DFT results

Crystal & Space group & Case & Method & Remark & Result \\
\hline
orthorhombic Al$_3$Sb$_2$As & Cmcm & - & PBEsol & - & electronic density of states near the Fermi level (within about 0.4 eV) 0.353 states/eV per atom \\
orthorhombic ZrAuSn & Pnma & - & WC & - & electronic density of states near the Fermi level (within about 0.4 eV) 0.478 states/eV per atom \\
FePt2Zn & Pmmm & spins parallel & HSE06 & - & electronic density of states near the Fermi level (within about 0.4 eV) 0.281 states/eV per atom; spin polarisation near the Fermi level -32.23 %; maximum local spin moment 3.569 Bohr magnetons \\
monoclinic Mo$_3$PtS$_7$Te & Pm & +2.4% strain along the [100] axis, no transverse cell relaxation & r2SCAN+D3(BJ) & doubtful: the average over energy may be far from the value at the Fermi level itself, and can even change the other way & electronic density of states near the Fermi level (within about 0.4 eV) 0.147 states/eV per atom \\
monoclinic HfZrTa$_4$Mo$_2$C$_6$ & Pm & +1.5% (010) biaxial strain & HSE12s & - & electronic density of states near the Fermi level (within about 0.4 eV) 0.190 states/eV per atom \\
trigonal La$_6$HfNbBi$_{10}$ & P$\bar{3}$1m & - & PBEsol & - & electronic density of states near the Fermi level (within about 0.4 eV) 0.499 states/eV per atom \\
orthorhombic Ta$_3$Ti$_3$WIr$_5$ & Cmm2 & pressurized to 10 GPa & r2SCAN+rVV10+SOC & - & electronic density of states near the Fermi level (within about 0.4 eV) 0.584 states/eV per atom \\
tetragonal V$_{12}$Cu$_3$Ni & I4/mmm & - & r2SCAN & - & electronic density of states near the Fermi level (within about 0.4 eV) 1.032 states/eV per atom \\
tetragonal Fe$_3$PdNi$_{12}$ & P4/mmm & - & r2SCAN & - & electronic density of states near the Fermi level (within about 0.4 eV) 0.735 states/eV per atom; spin polarisation near the Fermi level -59.87 %; Hill shear modulus 98.92 GPa; Young's modulus (Voigt–Reuss–Hill average) 256.2 GPa; single-crystal elastic constant C11 289.5 GPa; single-crystal elastic constant C12 172.5 GPa \\
hexagonal HfMo$_6$P$_4$ & P$\bar{6}$m2 & pressurized to 3 GPa & r2SCAN+SOC & - & electronic density of states near the Fermi level (within about 0.4 eV) 0.616 states/eV per atom \\
orthorhombic TiCoSi & Pnma & ε_[100] = +2%, uniaxial & LAK & - & electronic density of states near the Fermi level (within about 0.4 eV) 0.668 states/eV per atom \\
NbSeS & P-3m1 & P-3m1 order with 12% unlike pairs & GFN1-xTB (tight binding) & - & electronic density of states near the Fermi level (within about 0.4 eV) 0.988 states/eV per atom; energy difference ΔE with respect to the P$\bar{3}$m1 arrangement having 25% dissimilar-atom pairs -53.88 meV/atom \\